With r2SCAN shifted to the HSE06 gap, we obtain for body-centered tetragonal niobium dioxide (space group I4<sub>1</sub>/a) a calculated E<sub>onset</sub> − E<sub>g</sub> of 0.21 eV, a direct absorption onset at α = 10 μm⁻¹ of 1.83 eV, a direct absorption coefficient at 589 nm of 27 per μm and a theoretical maximum power conversion efficiency of a 0.5 μm thick solar cell from direct absorption of 24.8 %.

Calculations on Nb<sub>2</sub>O<sub>3</sub>F<sub>3</sub> (space group R-3m) with r2SCAN yield a maximum ρλ over the transport axes of 25.9 ×10⁻¹⁶ Ω m².